We ran TASK on O-deficient site (V_O) with added S close to the a-Al$_{2}$O$_{3}$/a-In$_{3}$GaZn$_{2}$O$_{8}$ interface (a-In$_{3}$GaZn$_{2}$O$_{8}$ side of interface 1, d = 0.4 Å) (remark: one site in one model; a metastable level in HSE06; the glass itself may hold the carrier; includes a wider rearrangement of the stack; the same calculation in HSE06 missed its lab check) and found that its E(+2/+1) − E$_{V}$, with E$_{V}$ of amorphous In$_{3}$GaZn$_{2}$O$_{8}$ is 0.98 eV.

We ran TASK on O-deficient site (V_O) with added S close to the a-HfO$_{2}$/a-In$_{3}$GaZn$_{2}$O$_{8}$ interface (a-In$_{3}$GaZn$_{2}$O$_{8}$ side of interface 1, d = 0.5 Å) (remark: one site in one model; a metastable level in HSE06; the glass itself may hold the carrier; the same calculation in HSE06 missed its lab check) and found that its E(+2/+1) − E$_{V}$, with E$_{V}$ of amorphous In$_{3}$GaZn$_{2}$O$_{8}$ is 0.82 eV.